Simulation summary

| Formula | Space group | System | Theory | Remark | Result |
|---|---|---|---|---|---|
| CuAl2 (copper dialuminide) | I4/mcm, tetragonal | Cl substituting for Cu in an off-center position | RPBE | not checked against measurements | relative formation energy of Cl (most stable site = 0) under extreme Cu-rich conditions, at which a native defect forms at no energy cost 1.65 eV; relative formation energy of Cl (most stable site = 0) under extreme Al-rich conditions, at which a native defect forms at no energy cost 0.54 eV; formation energy relative to the most stable Cl site, at the midpoint of the chemical potential range 1.09 eV |
| Al3V | I4/mmm, No. 139 | Cl at the Al position, D0_22-ordered, aluminum site at Wyckoff 2b | DFT (PBEsol) | not checked against measurements; it's magnetic in only some functionals | relative formation energy of Cl (most stable site = 0) under extreme Al-rich conditions, at which a native defect forms at no energy cost 2.30 eV; relative formation energy of Cl (most stable site = 0) under extreme V-rich conditions, at which a native defect forms at no energy cost 0.00 eV; formation energy relative to the most stable Cl site, at the midpoint of the chemical potential range 0.80 eV |
| Ni3Si (trinickel silicide) | Pm-3m, cubic | Cl_i center | RPBE | not checked against measurements; a host atom left its site as it relaxed | relative formation energy of Cl (most stable site = 0) under extreme Ni-rich conditions, at which a native defect forms at no energy cost 3.93 eV; relative formation energy of Cl (most stable site = 0) under extreme Si-rich conditions, at which a native defect forms at no energy cost 2.77 eV; formation energy relative to the most stable Cl site, at the midpoint of the chemical potential range 3.12 eV |
| orthorhombic Ru$_{2}$Si (ruthenium silicide) | Pnma, #62 | Cl replacing Ru, Ru 4c site with nearest-neighbor Si at 2.44 Å | DFT (r2SCAN) | not checked against measurements | relative formation energy of Cl (most stable site = 0) under extreme Ru-rich conditions, at which a native defect forms at no energy cost 1.10 eV; relative formation energy of Cl (most stable site = 0) under extreme Si-rich conditions, at which a native defect forms at no energy cost 0.22 eV; formation energy relative to the most stable Cl site, at the midpoint of the chemical potential range 0.22 eV |
| Au (gold) | Fm-3m, cubic | Cl_i center | DFT (PBEsol) | not checked against measurements; may not be converged with the cell's size | formation energy relative to the most stable Cl site 2.18 eV |
| NiSi (nickel monosilicide) | Pnma, orthorhombic | Cl substituting for Ni in an off-center position | RPBE | not checked against measurements; a host atom left its site as it relaxed | relative formation energy of Cl (most stable site = 0) under extreme Ni-rich conditions, at which a native defect forms at no energy cost 3.33 eV; relative formation energy of Cl (most stable site = 0) under extreme Si-rich conditions, at which a native defect forms at no energy cost 0.00 eV; formation energy relative to the most stable Cl site, at the midpoint of the chemical potential range 1.46 eV |
| Ta2Si | I4/mcm | interstitial Cl | DFT (r2SCAN) | not checked against measurements | relative formation energy of Cl (most stable site = 0) under extreme Ta-rich conditions, at which a native defect forms at no energy cost 3.79 eV; relative formation energy of Cl (most stable site = 0) under extreme Si-rich conditions, at which a native defect forms at no energy cost 2.70 eV; formation energy relative to the most stable Cl site, at the midpoint of the chemical potential range 1.68 eV |
| Pd2Al3 | P-3m1 | off-center Cl on Pd's site | DFT (r2SCAN) | not checked against measurements | relative formation energy of Cl (most stable site = 0) under extreme Pd-rich conditions, at which a native defect forms at no energy cost 0.09 eV; relative formation energy of Cl (most stable site = 0) under extreme Al-rich conditions, at which a native defect forms at no energy cost 0.00 eV; formation energy relative to the most stable Cl site, at the midpoint of the chemical potential range 0.00 eV |